Calculated properties

Formula	Method	Remark	Result
a-GeAsTe (atomic ratio Ge:As:Te = 14:31:55)	r2SCAN+rVV10	a learned potential made the glass	density 5.268 g cm⁻³; elastic modulus 19.579 GPa; average CN 2.640; average nearest-neighbor bond length 2.631 Å; ΔEf 0.093 eV per atom
a-Hf–Ti–O (20.7 at.% Hf, 12.7 at.% Ti and 66.7 at.% O)	r2SCAN+rVV10	a learned potential made the glass	density 7.414 g cm⁻³; elastic modulus 144.479 GPa; average cation coordination 6.103; average nearest-neighbor bond length 2.051 Å; ΔEf -3.560 eV per atom
amorphous Ag5Se95	r2SCAN+rVV10	a learned potential made the glass	density 4.54 g cm⁻³
a-Si–B–Ca–Ba–O–N (22.1 at.% Si, 11.2 at.% B, 2.2 at.% Ca, 1.9 at.% Ba, 57.6 at.% O and 5 at.% N)	r2SCAN+rVV10	a learned potential made the glass	density 2.553 g cm⁻³; elastic modulus 59.872 GPa; average cation coordination 4.027; average nearest-neighbor bond length 1.781 Å; ΔEf -2.723 eV per atom
a-Ta–Si–O (24 at.% Ta, 5.3 at.% Si and 70.7 at.% O)	r2SCAN+rVV10	a learned potential made the glass	density 6.482 g cm⁻³; elastic modulus 78.503 GPa; average cation coordination 5.189; average nearest-neighbor bond length 1.897 Å; ΔEf -3.000 eV per atom
a-Zn–Ga–O (24.2 at.% Zn, 20.6 at.% Ga and 55.2 at.% O)	r2SCAN+rVV10	a learned potential made the glass	density 5.300 g cm⁻³; elastic modulus 97.596 GPa; average cation coordination 4.245; average nearest-neighbor bond length 1.928 Å; ΔEf -1.784 eV per atom
a-SiSe (atomic ratio Si:Se = 9:91)	r2SCAN+rVV10	a learned potential made the glass	density 4.001 g cm⁻³; elastic modulus 12.152 GPa; average CN 2.173; average nearest-neighbor bond length 2.339 Å; ΔEf -0.037 eV per atom
a-GeTeS (atomic ratio Ge:Te:S = 40:27:33)	r2SCAN+rVV10	a learned potential made the glass	density 4.28 g cm⁻³
amorphous Fe51Co34Zr15	r2SCAN	a learned potential made the glass	density 7.84 g cm⁻³
FeBP metallic glass (atomic ratio Fe:B:P = 77:8:15)	r2SCAN	a learned potential made the glass	density 7.124 g cm⁻³; average CN 12.2; average nearest-neighbor bond length 2.522 Å; ΔEf -0.090 eV per atom
a-InGaTeSe (atomic ratio In:Ga:Te:Se = 14:8:73:5)	r2SCAN+rVV10	a learned potential made the glass	density 5.67 g cm⁻³
a-Y–La–Al–O (34.4 at.% Y, 3.2 at.% La, 2.4 at.% Al and 60 at.% O)	r2SCAN+rVV10	a learned potential made the glass	density 5.17 g cm⁻³